La₂SbBi (space group No. 166), (112̄0) slab, 9.2 Å film
functional: PBEsol
remark: doubtful
DOS within ~0.2 eV of E_F: 0.239 states/eV per atom

Fe₅Co₂Ni₃ (space group No. 10), (1 1 0) slab, 8.5 Å film
functional: PBEsol
DOS within ~0.2 eV of E_F: 0.980 states/eV per atom
spin polarisation of the electronic states near the Fermi level: -54.87 %
largest atomic spin magnetic moment: 2.860 μ_B

RbHg₂ (space group No. 74), (1 0 0) slab, 5.3 Å film
functional: PBE
DOS within ~0.2 eV of E_F: 0.394 states/eV per atom

L11 PtAg (space group R-3m), (10-10) surface, 6.5 Å film
functional: PBEsol
DOS within ~0.2 eV of E_F: 0.642 states/eV per atom

SbGaSe₂Te (space group No. 12)
functional: LDA
DOS within ~0.2 eV of E_F: 0.318 states/eV per atom

NiO (space group Fm-3m)
functional: PBE
DOS within ~0.2 eV of E_F: 0.643 states/eV per atom

CrNbC2 (space group P-6m2), (11-20) surface, 4.4 Å film
functional: PBE
remark: doubtful
DOS within ~0.2 eV of E_F: 1.136 states/eV per atom

RuSn₂ (space group No. 140)
functional: PBEsol
DOS within ~0.2 eV of E_F: 0.661 states/eV per atom

TaW (space group No. 65)
functional: PBE
DOS within ~0.2 eV of E_F: 0.769 states/eV per atom
average v_F: 6.219 10⁵ m/s

indium(II) telluride (InTe) (space group No. 225), (0 0 1) slab, 18.9 Å film
functional: PBE
DOS within ~0.2 eV of E_F: 0.470 states/eV per atom

pyrite-type NiAs2 (space group Pa-3), (001) surface, 8.7 Å film
functional: r²SCAN
DOS within ~0.2 eV of E_F: 0.352 states/eV per atom

B1 lanthanum monotelluride
functional: PBEsol
DOS within ~0.2 eV of E_F: 0.691 states/eV per atom
average v_F: 6.445 10⁵ m/s

vulcanite cupric telluride (space group No. 59)
functional: rVV10
DOS within ~0.2 eV of E_F: 0.450 states/eV per atom
average v_F: 6.016 10⁵ m/s

Co₃Mn (space group No. 221)
functional: RPBE
remark: doubtful
DOS within ~0.2 eV of E_F: 1.971 states/eV per atom
average v_F: 2.140 10⁵ m/s

WMo, (001)-oriented slab, about 10 Å thick ({211} on the underlying cubic axes), with Nb for the outermost W
functional: PBE
DOS within ~0.2 eV of E_F: 0.674 states/eV per atom

metallic silver (Ag) (space group No. 225)
functional: PBEsol
remark: doubtful
DOS within ~0.2 eV of E_F: 0.263 states/eV per atom

rock salt lanthanum monophosphide, (0 0 1) slab, 18.1 Å film
functional: PBE
remark: doubtful
DOS within ~0.2 eV of E_F: 0.060 states/eV per atom

titanium monosilicide (TiSi) (space group No. 65), (0 1 0) slab, 6.3 Å film
functional: WC
DOS within ~0.2 eV of E_F: 0.749 states/eV per atom

Ta₂NbGe₆ (space group No. 21), (0 0 1) slab, 20.5 Å film
functional: r²SCAN
DOS within ~0.2 eV of E_F: 0.533 states/eV per atom

hcp gold (space group No. 194), (0001) slab, 17.1 Å film
functional: LDA
DOS within ~0.2 eV of E_F: 0.270 states/eV per atom

Ta₂AsP (space group No. 44), (0 1 0) slab, 6.7 Å film
functional: optB88-vdW
remark: doubtful
DOS within ~0.2 eV of E_F: 0.453 states/eV per atom

Ge₂Si (space group No. 139), freestanding sheet, 1 layer
functional: rev-vdW-DF2
remark: doubtful
DOS within ~0.2 eV of E_F: 0.457 states/eV per atom

HfTiSe4 (space group C2/m)
functional: LDA
DOS within ~0.2 eV of E_F: 0.234 states/eV per atom

Ni₃Sn₄ (space group No. 12), (0 0 1) slab, 5.0 Å film
functional: PBE
DOS within ~0.2 eV of E_F: 0.690 states/eV per atom